DFT results

compound; symmetry; case; functional; remark; E_vac − E_CBM [eV]; experiment
ordered Hg0.5Zn0.5Se; P3m1; (11-20) slab, 8.3 Å thick film; PW91; -; 4.38; -
α-Sn; -; (001) slab, slab thickness 11.6 Å, H-passivated; GGA-PBE; -; 4.53; -
ordered Si0.5Sn0.5; P63mc; (10-10) slab, slab thickness 7.3 Å, H-passivated; HSE06@PBE; -; 3.36; -
ferroelectric LiTaO3; R3c; (11-20) surface, 10.3 Å film; PW91; -; 3.40; -
bridgmanite (MgSiO3); Pnma; (001) slab, 7.1 Å thick film; DFT-LDA; -; 3.51; -
BeZnO2; I-42d; (110) slab, 4.5 Å thick film; DFT-LDA; -; 3.86; -
Si2CN4; Aea2; (100) slab, 8.3 Å thick film; DFT-LDA; -; 3.35; -
ordered W0.5Mo0.5SSe; Cm; freestanding sheet, 2L; HSE06@PBE; doubtful; 3.56; -
wurtzite InAs; P63mc; (10-10) surface, 15.1 Å film; HSE; -; 4.29; InAs (F-43m): electron affinity = 4.9 eV (300 K)
LaAgO2; R-3m; (11-20) slab, 3.8 Å thick film; GGA-PBEsol; -; 1.88; -
BaSrZnAs2; P3m1; (11-20) slab, 8.7 Å thick film; DFT-LDA; -; 2.70; -
ScSbSeTe2; R3m; freestanding sheet, 1 monolayer; GGA-PBE; doubtful; 4.80; -
BAs; -; (110) film, about 14 Å thick; r²SCAN; -; 4.72; -
ordered In0.75Ga0.25Te; I-42m; (100) slab, 8.3 Å thick film; GGA-PBE; -; 4.54; -
Si3N4; -; slab model of the (0001) surface, ~7 Å thick; GGA-PBEsol; -; 3.79; -
CsRb3IrCuC4; P3m1; (11-20) slab, 10.9 Å thick film; HSE; -; 1.17; -